First-principles data

With r2SCAN meta-GGA, we obtain for Sc_{Si}-F_{C} in 4H-silicon carbide [P6_3mc, #186] (4H polytype, charge +2, on the C site with 4 Si at 1.88 to 1.90 Å and the Si site with 4 C at 1.88 to 1.89 Å, atom: Sc with 3 C at 2.08 to 2.14 Å and 1 F at 2.09 Å, part of the defect) a ground-state Bader charge of Sc of 1.74 e.
With r2SCAN meta-GGA, we obtain for a Sc_{Au} center in cubic gold [Fm-3m, #225] a partial charge on scandium from Bader analysis of 1.74 e, a magnetic moment on the Sc atom of 0 μ_B, a defect relaxation volume of 1.9 Å^3 and a minimum Sc-Au distance of 2.90 Å.
Calculations on a Sc_{Nb} center in cubic niobium [Im-3m, #229] with r2SCAN meta-GGA yield a partial charge on scandium from Bader analysis of 1.30 e, a magnetic moment on the Sc atom of 0 μ_B, a defect relaxation volume of 4.0 Å^3 and a minimum Sc-Nb distance of 2.94 Å.
Calculations on Ti_{Al}-Sc_{Al} in w-aluminum nitride (charge +1, atom: Sc with 4 N at 2.03 to 2.08 Å, part of the defect) with r2SCAN meta-GGA yield a ground-state Bader charge of Sc of 1.85 e.
Calculations on one Sc atom on a free-standing 1H-MoTe2 monolayer with a top-bottom Te vacancy pair at the closest possible separation (as adsorbed) with r2SCAN+rVV10 yield a Bader partial charge of scandium of 1.38 e, a Hirshfeld spin moment of Sc of 0.03 μ_B, a net magnetic moment (spin) of 1 μ_B, a minimum Sc–Mo distance of 2.62 Å and a minimum Sc–Te distance of 3.10 Å.
With r2SCAN meta-GGA, we obtain for Sc diffusing by the vacancy mechanism in hexagonal niobium disilicide [P6_222, #180] (occupying the Nb lattice site, associated with a missing Nb atom) a net Bader charge of the Sc atom in the transition state of 1.40 e, a transition-state scandium magnetic moment of 0 μ_B, a transition-state relaxation volume of 9.0 Å^3, a minimum Sc-Si distance at the transition state of 2.62 Å and a minimum Sc-Nb distance at the transition state of 3.19 Å.